Computed values

the a-Ti0.50(Si,Ge)0.50/Si0.5Ge0.5 junction (sample 10) with one Ge atom of the amorphous film (site 11, next to 6 Ti and 2 Si) replaced by B was studied in DFT (r2SCAN), where its dopant-induced volume change ΔV equals -10.8 Å³, its residual energy after dopant removal equals 0.25 eV and its magnitude of the volume change remaining once the dopant is removed equals 2.4 Å³.
Sn_Ge at the a-Ni0.50(Si,Ge)0.50/Si0.5Ge0.5 interface (layer 3, site 4, neighbors: 4 Si, sample 2) was studied in r²SCAN (VASP, relaxed), where its ΔE_seg (bulk reference) equals -0.13 eV, its electron SBH shift equals 0.00816 eV and its dopant-induced volume change ΔV equals 6.22 Å³.
P moving between two O atoms bonded to the same Si⁴⁺ at the Si(111)/SiO2 interface (model A, around site 37, with Si–O–Si angles of 159° and 132°) was studied in PET-MAD (a learned potential), where its net energy change on hopping equals 1.12 eV and its migration barrier height ΔE_m equals 2.22 eV.
Within PET-MAD (a learned potential), the Si jump along O-Si⁴⁺-O around site 32 of Si(110)/SiO2 interface model B (Si-O-Si bond angles of 171° and 150°) is found to have a defect formation energy relative to the atom in c-Si of 4.38 eV and a net energy change on hopping of -1.32 eV.
Within LDA (SIESTA, on a learned potential's structure, single-ζ), the Mo Σ9(114) GB with S and C interstitials at sites 1 and 3, respectively is found to have a specific resistance of 1.162 fΩ m².
arsenic migration along the Si⁰–Si³⁺–O pathway in model A of the interface between (110) silicon and SiO2 (entry 43, with Si–Si bond length 2.37 Å and Si–O–Si bond angle 145°) under an applied strain of -1.2% was studied in r²SCAN (CP2K, relaxed, spin orbit: False, test path: True), where its net energy change on hopping equals 1.48 eV and its migration barrier height ΔE_m equals 2.94 eV.
Within PET-MAD (a learned potential), a (10-12) grain boundary in Ru with C in hole 1 and C in hole 3 and its roomy atom taken out, in a 2-fold cell is found to have a segregation energy per defect of -0.414 eV, a boundary energy γ of 1.21 J/m^2 and a GB expansion e_GB of 0.705 Å.
H3C–SiH2SiH3 bond insertion by CHI was studied in OrbMol (a learned potential, on PBE0 structures), where its energy of the insertion transition state relative to the free reactants equals 11.29 kJ mol⁻¹, its E(products) − E(reactants) equals -372.72 kJ mol⁻¹ and its singlet–triplet gap of the inserting species equals 11.09 kJ mol⁻¹.
Within HSE06 with spin–orbit coupling, the amorphous Ti0.50Ge0.50 contact to Ge with As substituted for Ge at film site 12 (neighbours: 7 Ti, sample 2) is found to have a ΔE_seg (bulk reference) of -1.63 eV and an electron SBH shift of 0.0141 eV.
Within r²SCAN (VASP, relaxed), Si-site Sb at the junction of amorphous Pt0.50Si0.50 with Si (sample no. 2, layer 1, site no. 1, local environment: 2 Pt, 2 Si) is found to have a ΔE_seg (bulk reference) of -0.92 eV, an electron SBH shift of -0.151 eV and a dopant-induced volume change ΔV of 11.5 Å³.
Within a tunnelling model on HSE06 with spin–orbit coupling, Ga for Ge in plane 3 (site 3, with 2 Ge and 2 Si as neighbours) at a contact of amorphous Ti0.50(Si,Ge)0.50 on Si0.5Ge0.5, sample 10 is found to have a common logarithm of the specific contact resistance ρ_c in Ω·cm² of -9.03.
Within PET-MAD (a learned potential), O hopping along Ge(for Si⁰)-Si²⁺-O at a Si(001)/SiO2 interface, model B (entry 30: Si-Si 2.37 Å, Si-O-Si 143°) is found to have a net energy change on hopping of 4.84 eV and a migration barrier height ΔE_m of 5.04 eV.
Within HSE06 (VASP, on relaxed structures, cutoff ev: 600, fock grid: Normal), O hopping along O-Si⁴⁺-O in amorphous SiO2, model B (around 30: Si-O-Si 128° and 138°) at +8.0% strain is found to have a net energy change on hopping of -2.91 eV and a migration barrier height ΔE_m of 1.34 eV.
Within LDA (SIESTA, unrelaxed, basis: double-ζ polarised, transmission mesh ang: 130), the Cu Σ5(100) twist GB is found to have a specific resistance of 0.1603 fΩ m².
the selenium atom replacing silicon at film site 3, with 7 titanium and 2 silicon neighbours, in wide sample 3 of an amorphous Ti0.50Si0.50 contact to silicon was studied in PET-MAD (a learned potential, unrelaxed), where its ΔE_seg (bulk reference) equals -1.02 eV.
Within kinetic Monte Carlo on the mean of r²SCAN and BEEF-vdW, oxygen on Ru(0001), after 4 L of O2 at 200 K is found to have an O coverage of 0.59 ML.
P diffusion via the O–Si⁴⁺–(CH2)_O path at the Si(111)/SiO2 interface (model A, site 36, ∠Si–O–Si = 159°, 132°) was studied in hybrid DFT (HSE06), where its net energy change on hopping equals 0.0636 eV and its migration barrier height ΔE_m equals 2.90 eV.
Within PET-MAD (a learned potential), germanium diffusion via Si⁰–Si²⁺–O at the -2.0% strained Si(001)/SiO2 interface (model A, entry 3, d(Si–Si) = 2.40 Å, ∠Si–O–Si = 126°) is found to have a net energy change on hopping of -0.324 eV and a migration barrier height ΔE_m of 0.0912 eV.
Within PET-MAD (a learned potential, grain ang: 18, relaxed ang: 14), a (10-15) grain boundary in ruthenium doped interstitially with sulfur at position 1 is found to have a segregation energy per defect of -1.29 eV, a boundary energy γ of 1.03 J/m^2 and a GB expansion e_GB of 0.461 Å.
C hopping along NH(for O)-Si⁴⁺-O at a Si(001)/SiO2 interface, model B (around 12: Si-O-Si 138° and 133°) at -3.0% strain was studied in PET-MAD (a learned potential), where its defect formation energy relative to the atom in c-Si equals 3.33 eV and its net energy change on hopping equals 1.29 eV.
Within PET-MAD (a learned potential), O adsorbed on monolayer Tc on Co/Ru(0001) under +1.5% strain is found to have an E_ad of O at 1/4 ML coverage of -4.63 eV, a differential O chemisorption energy (1/4 → 1/2 ML) of -4.34 eV, a differential O adsorption energy from 1/2 to 1 ML of -4.02 eV and a perpendicular stretch frequency ν_⊥ of O adatoms at 1/4 ML of 505 1/cm.
a Σ9(114) grain boundary in W, second form, with Si for its roomy atom was studied in r²SCAN (VASP, on a learned potential's structure, coarse mesh), where its segregation energy per defect equals -0.256 eV.
the antimony impurity in a cavity of the amorphous Ti0.50Si0.50 overlayer at its contact with the silicon substrate (site 2, neighbouring 2 Ti and 7 Si, sample 10) was studied in r²SCAN (VASP, relaxed, spin orbit: False), where its ΔE_seg (bulk reference) equals -0.289 eV, its electron SBH shift equals -0.0498 eV and its dopant-induced volume change ΔV equals 17.7 Å³.
a Σ5(310) grain boundary in Cu, second form, with S in hole 2 was studied in PET-MAD (a learned potential), where its segregation energy per defect equals -1.47 eV, its boundary energy γ equals 0.113 J/m^2 and its GB expansion e_GB equals 0.939 Å.
Within PET-MAD (a learned potential), a Σ5(210) grain boundary in Cu (structure 2) with C at interstitial site 1 is found to have a segregation energy per defect of -0.77 eV, a boundary energy γ of 0.626 J/m^2 and a GB expansion e_GB of 0.351 Å.
O2 on a monolayer of Re on Pd(111) at -3% strain, with oxygen at 3/4 ML was studied in PET-MAD (a learned potential), where its activation energy for O2 dissociation equals 0.00 eV and its dissociative adsorption energy of O2 equals -7.79 eV.
S_Ge at the a-Ti0.50(Si,Ge)0.50/Si0.5Ge0.5 interface (layer 1, site 2, neighbors: 1 Ti + 3 Ge + 1 Si, sample 3) was studied in PET-MAD (a learned potential, unrelaxed), where its ΔE_seg (bulk reference) equals -1.40 eV.
Within PET-MAD (a learned potential), the Si⁴⁺–(CH2)_O–Si⁴⁺ hop of O in a-SiO2 (model G, across no. 21, θ(Si–O–Si) = 130°) is found to have a net energy change on hopping of -0.182 eV and a migration barrier height ΔE_m of 2.61 eV.
Sb for Ge in the film (site 17, with 5 Ti, 1 Ge and 3 Si as neighbours) at a contact of amorphous Ti0.50(Si,Ge)0.50 on Si0.5Ge0.5, wide sample 3 was studied in HSE06 with spin–orbit coupling (our DFT code), where its ΔE_seg (bulk reference) equals -0.297 eV and its electron SBH shift equals 0.0155 eV.
Within PET-MAD (a learned potential, unrelaxed), Ge-site Se at the junction of amorphous Ti0.50Ge0.50 with Ge (sample no. 1, layer 1, site no. 3, local environment: 2 Ti, 3 Ge) is found to have a ΔE_seg (bulk reference) of -1.56 eV.
Within r²SCAN (VASP, relaxed), an amorphous Ti0.50(Si,Ge)0.50 contact on Si0.5Ge0.5 (sample 11) with In next to 1 Ti, 4 Ge and 2 Si atoms at void site 1 of the film is found to have a ΔE_seg (bulk reference) of -0.797 eV, an electron SBH shift of -0.176 eV and a dopant-induced volume change ΔV of 3.77 Å³.
zinc diffusion via O-Si⁴⁺-O around site 80 in amorphous SiO2 model A (Si-O-Si bond angles of 138° and 171°) was studied in PET-MAD (a learned potential), where its defect formation energy relative to the atom in c-Si equals 1.85 eV and its net energy change on hopping equals 0.538 eV.